Task: estimate the r2SCAN result for CuHf₄Ir (space group P4/mmm).
Answer: field gradient Vzz (Cu) -3.41 ×10²¹ V/m², field gradient's asymmetry (Cu) 0.00, quadrupole coupling size (Cu) 18.1 MHz and highest NQR line (Cu) 9.07 MHz

Task: estimate the r2SCAN+rVV10 shifted to the HSE06 gap result for GeHg₂Te₄ (space group I-4).
Answer: theoretical onset above band gap 0.09 eV, onset of direct absorption at 10 per μm 1.81 eV, direct absorption at 589 nm 33 per μm and efficiency of an ideal solar cell 0.5 μm thick by direct absorption 23.8 %

Task: estimate the r2SCAN result for Y2Zn3Ga4Al (space group P-4m2).
Answer: permittivity at 633 nm (ε1) 4.7 and permittivity at 633 nm (ε2) 27

Task: estimate the r2SCAN+U+rVV10 shifted to the HSE06 gap result for manganese(IV) chloride (MnCl₄) (space group P2/c).
Answer: refractive index at 589 nm (at 10° from a) 2.38, refractive index at 589 nm (along b) 3.08 and refractive index at 589 nm (at 29° from c) 3.06

Task: estimate the r2SCAN result for CaP3 (space group C2/m).
Answer: gap slope with pressure -35.4 meV/GPa, theoretical gap slope with log volume 1.97 eV, theoretical least direct gap slope with log volume 2.66 eV and hydrostatic bulk modulus 55.6 GPa

Task: estimate the r2SCAN+rVV10 result for Cl₅FrSn₂ (space group I4/mcm).
Answer: volume 31.0 Å³/atom

Task: estimate the r2SCAN shifted to the HSE06 gap result for LaAlTeO6 (space group P-31c).
Answer: refractive index at 589 nm (across c) 1.86 and refractive index at 589 nm (along c) 1.85

Q: What does r2SCAN give for Ca₂Pd₃Sr₂ (space group C2/m)?
A: The width of hyperbolic range is 0.00 eV and the mean interband ε2 from 800 to 2500 nm is 27.

Q: What does r2SCAN give for CeK₄O₁₂Pa₃ (space group Im-3m)?
A: The interband ε2 (0.5 eV) is 0.34, the interband ε2 (0.75 eV) is 0.08, the interband ε2 (1 eV) is 0.08, the interband ε2 (1.25 eV) is 0.11, the interband ε2 (1.5 eV) is 0.40 and the interband ε2 (2 eV) is 0.20.

Q: What does r2SCAN give for Cs2TiP4O13 (space group P-1)?
A: The electrons per atom (filled shells, Cs 5p) is 6.0, the band centre from the valence band top (filled shells, Cs 5p) is -5.33 eV, the electrons per atom (filled shells, Ti 3d) is 1.9, the band centre from the valence band top (filled shells, Ti 3d) is -3.97 eV, the electrons per atom (filled shells, P 3p) is 1.1 and the band centre from the valence band top (filled shells, P 3p) is -5.37 eV.

Task: estimate the r2SCAN result for Al₄AmO₁₂Pr₃ (space group C2).
Answer: electron density of states mass 5.9 m_e, effective density of conduction states at 300 K 3.6e+20 per cm³, distance to the next conduction band of its spin 2.93 eV, distance to the conduction bottom of the other spin 2.21 eV, hole mass 3.0 m_e and hole density of states mass 2.6 m_e

Q: What does r2SCAN + spin-orbit coupling give for F₈HgNa₆ (space group Fm-3m)?
A: The valence spin splitting is 0.00 meV, the valence spin splitting coefficient α is 0.00 eV Å, the conduction spin splitting is 0.00 meV and the conduction spin splitting coefficient α is 0.00 eV Å.

Task: estimate the r2SCAN+rVV10 shifted to the HSE06 gap result for Ge₃S₂Se (space group P2₁/m).
Answer: refractive index at 589 nm (at 12° from c) 3.90, refractive index at 589 nm (along b) 4.35 and refractive index at 589 nm (at 21° from a) 4.75

Task: estimate the r2SCAN+rVV10 result for C₂₀H₂₂N₂NiO₁₀S₂ (space group P-1).
Answer: other spins edge below the valence band top 0.41 eV and other spins edge above the conduction band bottom 0.03 eV

Q: What does r2SCAN give for Sc6CrTe2 (space group P-62m)?
A: The shear modulus is 40.9 GPa, the Young's modulus is 102 GPa, the Poisson ratio is 0.24, the density is 4.70 g/cm³, the hydrostatic bulk modulus is 65.8 GPa and the universal anisotropy index is 0.39.

Q: What does r2SCAN give for As₄Sc₃Zr (space group Cmmm)?
A: The colour CIELAB (L*) is 70, the colour CIELAB (a*) is -2, the colour CIELAB (b*) is -1 and the colour CIELAB (C*) is 3.